First-principles data

rhombohedral SnAsTe₃ (#160) by optB86b-vdW → exfoliation energy 27.8 meV/Å²